{"compound": "gas-phase dissociation RuMeF3⁺ (rearranged) → RuMeF2⁺ + F", "method": "ωB97M-V//ωB97X-D3(BJ)", "remark": "not checked against measurements; a ground state's spin is unsure; spin-contaminated; lacks the spin-orbit correction", "dissociation energy D_0 [eV]": 3.27}
{"compound": "gas-phase dissociation InMe2(CH2SiMe3)⁺ → InMe(CH2SiMe3) + CH3⁺", "method": "ωB97M-V//ωB97X-D3(BJ)", "remark": "not checked against measurements", "dissociation energy D_0 [eV]": 4.77}
{"compound": "the gas-phase dissociation Mo(CF3)F5⁻ → Mo(CF3)F4 + F⁻", "method": "ωB97M-V//ωB97X-D3(BJ)", "remark": "not checked against measurements", "dissociation energy D_0 [eV]": 4.43}
{"compound": "gas-phase dissociation i-C3F7OCH3⁻ (in loosely held pieces) → (CF3)2CFOCH2⁻ (rearranged) + H", "system": "parent molecule: heptafluoroisopropyl methyl ether", "method": "ωB97M-V//ωB97X-D3(BJ)", "remark": "not checked against measurements", "dissociation energy D_0 [eV]": 2.20}
{"compound": "gas-phase dissociation MoMeCl4⁻ → MoMeCl3 + Cl⁻", "method": "ωB97M-V//ωB97X-D3(BJ)", "remark": "not checked against measurements", "dissociation energy D_0 [eV]": 2.29}
{"compound": "the gas-phase dissociation NbF4Cl⁺ → NbF3Cl + F⁺", "method": "ωB97M-V//ωB97X-D3(BJ)", "remark": "not checked against measurements", "dissociation energy D_0 [eV]": 11.24}
{"compound": "the gas-phase dissociation CrMe⁺ → Cr⁺ + CH3", "method": "ωB97M-V//ωB97X-D3(BJ)", "remark": "not checked against measurements", "dissociation energy D_0 [eV]": 1.58}
{"compound": "RuI(CO)4⁺ → RuI(CO)3⁺ + CO (gas phase)", "method": "ωB97M-V//ωB97X-D3(BJ)", "remark": "not checked against measurements", "dissociation energy D_0 [eV]": 1.48}
{"compound": "the gas-phase dissociation HC3N⁻ → C2H + CN⁻", "system": "parent molecule: cyanoacetylene", "method": "ωB97M-V//ωB97X-D3(BJ)", "remark": "not checked against measurements", "dissociation energy D_0 [eV]": 2.86}
{"compound": "the gas-phase dissociation C2HF⁺ → C2H + F⁺", "system": "parent molecule: fluoroacetylene", "method": "ωB97M-V//ωB97X-D3(BJ)", "remark": "not checked against measurements", "dissociation energy D_0 [eV]": 12.19}
{"compound": "splitting of gaseous SI⁻ into a neutral sulfur atom and a singly charged iodine anion", "method": "ωB97M-V//ωB97X-D3(BJ)", "remark": "not checked against measurements", "dissociation energy D_0 [eV]": 1.78}
{"compound": "gas-phase dissociation GaCl2(Me-amd)⁻ (rearranged) → GaCl(Me-amd)⁻ + Cl", "system": "Me-amd: N,N'-dimethylacetamidinato", "method": "ωB97M-V//ωB97X-D3(BJ)", "remark": "not checked against measurements", "dissociation energy D_0 [eV]": 3.02}
{"compound": "SnClI⁺ → Cl⁺ + SnI in the gas phase", "method": "ωB97M-V//ωB97X-D3(BJ)", "remark": "not checked against measurements", "dissociation energy D_0 [eV]": 7.62}
{"compound": "gas-phase dissociation AlCl3(SMe2)⁺ (in loosely held pieces) → AlCl3⁺ + Me2S", "method": "ωB97M-V//ωB97X-D3(BJ)", "remark": "not checked against measurements", "dissociation energy D_0 [eV]": 3.19}
{"compound": "gas-phase reaction Ir(O)H⁻ → IrH + O⁻", "method": "ωB97M-V//ωB97X-D3(BJ)", "remark": "not checked against measurements", "dissociation energy D_0 [eV]": 5.09}
{"compound": "gas-phase dissociation Re(O)Me⁻ → ReMe⁻ + O", "method": "ωB97M-V//ωB97X-D3(BJ)", "remark": "not checked against measurements; includes a large, rough spin-orbit shift; a ground state's spin is unsure", "dissociation energy D_0 [eV]": 6.88}
{"compound": "the gas-phase dissociation ZnMeCl⁺ → ZnCl⁺ + CH3", "method": "ωB97M-V//ωB97X-D3(BJ)", "remark": "not checked against measurements", "dissociation energy D_0 [eV]": 1.76}
{"compound": "reaction SiF2(NH3)⁺(g) → SiF2(g) + NH3⁺(g)", "method": "ωB97M-V//ωB97X-D3(BJ)", "remark": "not checked against measurements", "dissociation energy D_0 [eV]": 2.61}
{"compound": "gas-phase dissociation Se(NMe2)2⁺ → Se(NMe2) + NMe2⁺", "method": "ωB97M-V//ωB97X-D3(BJ)", "remark": "not checked against measurements; a ground state's spin is unsure; the ion is taken intact, though it has a lower isomer", "dissociation energy D_0 [eV]": 3.34}
{"compound": "gas-phase dissociation BMeI2⁺ (rearranged) → BI2⁺ + CH3", "method": "ωB97M-V//ωB97X-D3(BJ)", "remark": "not checked against measurements", "dissociation energy D_0 [eV]": 2.13}
{"compound": "gas-phase elimination of atomic bromine from CoBr2⁺ yielding CoBr⁺", "method": "ωB97M-V//ωB97X-D3(BJ)", "remark": "not checked against measurements; a ground state's spin is unsure", "dissociation energy D_0 [eV]": 1.63}
{"compound": "gas-phase dissociation Ga(OiPr)⁺ → Ga + OiPr⁺ (rearranged)", "method": "ωB97M-V//ωB97X-D3(BJ)", "remark": "not checked against measurements", "dissociation energy D_0 [eV]": 0.81}
{"compound": "gas-phase reaction SiCl2(OH)2⁻ → SiCl(OH)2 + Cl⁻", "method": "ωB97M-V//ωB97X-D3(BJ)", "remark": "not checked against measurements", "dissociation energy D_0 [eV]": 1.50}
{"compound": "the gas-phase dissociation WHCl4⁻ → WCl4⁻ + H", "method": "ωB97M-V//ωB97X-D3(BJ)", "remark": "not checked against measurements", "dissociation energy D_0 [eV]": 2.76}
{"compound": "CF3CO⁻ + H dissociation channel of isolated CF3CHO⁻", "system": "parent molecule: trifluoroacetaldehyde", "method": "ωB97M-V//ωB97X-D3(BJ)", "remark": "not checked against measurements", "dissociation energy D_0 [eV]": 2.79}
{"compound": "gas-phase dissociation InF3(NCMe)⁺ → InF3 + MeCN⁺", "system": "NCMe: acetonitrile", "method": "ωB97M-V//ωB97X-D3(BJ)", "remark": "not checked against measurements", "dissociation energy D_0 [eV]": 1.68}
{"compound": "gas-phase dissociation TaMe4⁺ → TaMe3 + CH3⁺", "method": "ωB97M-V//ωB97X-D3(BJ)", "remark": "not checked against measurements; a ground state's spin is unsure; spin-contaminated", "dissociation energy D_0 [eV]": 7.09}
{"compound": "gas-phase dissociation GeCl2(OiPr)⁻ → GeCl(OiPr) + Cl⁻", "method": "ωB97M-V//ωB97X-D3(BJ)", "remark": "not checked against measurements", "dissociation energy D_0 [eV]": 1.81}
{"compound": "gas-phase dissociation BHMeCl⁻ → BHCl + CH3⁻", "method": "ωB97M-V//ωB97X-D3(BJ)", "remark": "not checked against measurements; the ion is at best metastable", "dissociation energy D_0 [eV]": 4.22}
{"compound": "splitting of gaseous GaI⁻ into a neutral gallium atom and a singly charged iodine anion", "method": "ωB97M-V//ωB97X-D3(BJ)", "remark": "not checked against measurements", "dissociation energy D_0 [eV]": 0.90}
{"compound": "gas-phase reaction GeOI⁻ → GeO + I⁻", "method": "ωB97M-V//ωB97X-D3(BJ)", "remark": "not checked against measurements", "dissociation energy D_0 [eV]": 0.87}
{"compound": "reaction Pt(CO)2(PF3)⁺(g) → Pt(CO)(PF3)(g) + CO⁺(g)", "method": "ωB97M-V//ωB97X-D3(BJ)", "remark": "not checked against measurements", "dissociation energy D_0 [eV]": 7.00}